Simulation summary

Imma Zn2SnO4(001) [spinel (100)] on Fddd SrN6(001)
functional: r²SCAN+rVV10 with HSE06 band edges
valence band offset ΔEv (positive if lower in the substrate): -0.16 eV
conduction band offset ΔEc (positive if lower in the substrate): -2.26 eV

Fm-3m ZrN(100) on Pnma NaMgF3(101)
functional: r²SCAN+rVV10
remark: this method failed a lab check: work of separation
ideal work of separation: 0.94 J/m^2

F-43m AlAs(110) on P-4m2 AlInAs2(100) [zincblende (110)], fit 2
functional: r²SCAN+rVV10 with HSE06 band edges
remark: not checked against measurements
valence band offset ΔEv (positive if lower in the substrate): -0.52 eV
conduction band offset ΔEc (positive if lower in the substrate): 0.07 eV

P4/mmm TiAlN2(110) [rock salt (100)] on P63mc BeO(10-10)
functional: r²SCAN+rVV10
remark: this method failed a lab check: work of separation
ideal work of separation: 1.19 J/m^2

Ba₃W₂O₉ (011̄2) deposited on Al₂Ge₂O₇ (100)
functional: r²SCAN+rVV10
ideal work of separation: 0.47 J/m^2
minimum distance across the interface d_min: 1.79 Å
interface dipole potential step ΔV: -2.35 eV

Si₂CN₄ (100) deposited on NbRuSb (110)
functional: r²SCAN+rVV10
ideal work of separation: 1.51 J/m^2
minimum distance across the interface d_min: 2.11 Å
interface dipole potential step ΔV: 0.75 eV

P41212 SiO2(001) on Im-3m W(100)
functional: r²SCAN+rVV10
remark: this method missed its lab check
optical dielectric constant of the film along the surface normal: 2.25

single-layer MoTe₂ on a NbN (100) electrode
functional: r²SCAN+rVV10 with HSE06 band edges
remark: this method failed a lab check: a barrier's change between two contacts, against spectra
n-type Schottky barrier height: 0.266 eV
p-type Schottky barrier height: 1.11 eV

Si (110) with a PtSi overlayer, with La segregation
functional: r²SCAN
interfacial energy per unit area (γ_int): 0.19 J/m^2

β-Ga₂O₃ (100) with a Re overlayer
functional: r²SCAN with HSE06 band edges
remark: this method failed its lab check
n-type Schottky barrier height: 0.63 eV
p-type Schottky barrier height: 3.56 eV

hexagonal Co (0001) deposited on Se (101̄0)
functional: r²SCAN+rVV10
remark: this method failed a lab check: work of separation
ideal work of separation: 2.47 J/m^2

epitaxial HfO₂/Si (100), with 6 added O atoms
functional: r²SCAN with HSE06 band edges
remark: this method failed its lab check
VBO (barrier for holes): 4.53 eV
internal photoemission threshold: 0.97 eV

RuO₂ (110) deposited on HoTl (110)
functional: r²SCAN+rVV10
ideal work of separation: 3.88 J/m^2
minimum distance across the interface d_min: 2.08 Å
contact potential: 1.66 eV

Pd (111)–MgTiO₃ (0001) (ilmenite type) interface
functional: r²SCAN+rVV10
remark: this method failed a lab check: a work of adhesion's change between two substrates
ideal work of separation: 1.00 J/m^2
work of adhesion Wad (at most 2γ_metal): 1.00 J/m^2
contact angle (CA): 118 deg

β-Al₀.₇₅Ga₁.₂₅O₃/β-In₀.₂₅Ga₁.₇₅O₃ grown on β-Ga₂O₃(2̄01)
functional: a dielectric-dependent hybrid+SOC
remark: this method failed a lab check: barrier for holes
valence band offset ΔEv (positive if lower in the second layer): -0.243 eV

GaSb (110) grown on AlInAs₂ (100) [zincblende (110)], fit 3
functional: r²SCAN+rVV10 with dielectric-dependent hybrid r²SCAN band edges
remark: this method missed its lab check
valence band offset ΔEv (positive if lower in the substrate): 0.92 eV
conduction band offset ΔEc (positive if lower in the substrate): -0.10 eV

C49-TiSi2 on Si(110), with segregated O
functional: r²SCAN with HSE06 band edges
remark: this method failed its lab check
n-type Schottky barrier height: 0.39 eV
p-type Schottky barrier height: 0.73 eV

substitutional Ti on the Ni site at the NiSi₂(001)/Si(001) interface, areal density 1.69 × 10¹⁴ cm⁻²
functional: r²SCAN
remark: another sort of site lies lower; an idealized interface; this method failed its lab check
relative energy of an interstitial in bulk silicon (main interface site as zero): 0.64 eV
energy on the Ni site in the first atomic layer of NiSi₂ relative to the main interface site: 0.00 eV
energy at the Si site in the second atomic layer of NiSi₂ relative to the main interface site: -1.42 eV
energy difference (Ni site in the 3rd atomic plane of NiSi₂ minus main interface site): 0.37 eV
energy for Ni-site substitution in the NiSi₂ interior with respect to the main interfacial site: 0.06 eV
energy for Si-site substitution in the NiSi₂ interior with respect to the main interfacial site: -1.43 eV

InP/In₀.₉₃₇₅Al₀.₀₆₂₅As₀.₆₈₇₅P₀.₃₁₂₅ grown on GaAs₀.₅₆₂₅Sb₀.₄₃₇₅(001)
functional: HSE06+SOC
conduction band offset ΔEc (positive if lower in the first layer): -0.235 eV
valence band offset ΔEv (positive if lower in the second layer): -0.384 eV
theoretical band gap of the first layer: 1.394 eV
theoretical band gap of the second layer: 0.776 eV

GaSb (100) with a Ti₃Pt₅ overlayer
functional: r²SCAN with HSE06 band edges
remark: this method failed its lab check
n-type Schottky barrier height: 0.45 eV
p-type Schottky barrier height: 0.09 eV

Sr₄P₂O (001) deposited on BaWO₄ (001)
functional: r²SCAN+rVV10
ideal work of separation: 0.63 J/m^2
minimum distance across the interface d_min: 2.51 Å
interface dipole potential step ΔV: -0.01 eV

AlN (0001̄) with a WC overlayer
functional: r²SCAN with HSE06 band edges
remark: this method failed its lab check
n-type Schottky barrier height: 2.76 eV
p-type Schottky barrier height: 2.85 eV

P63/mmc La(0001) on P-3m1 Cs2PtC2(10-10)
functional: r²SCAN+rVV10
remark: this method failed a lab check: work of separation
ideal work of separation: 0.27 J/m^2

Sr₂ZnN₂ (001) deposited on ZrS₂ (0001)
functional: r²SCAN+rVV10
ideal work of separation: 0.99 J/m^2
minimum distance across the interface d_min: 2.99 Å
interface dipole potential step ΔV: -3.90 eV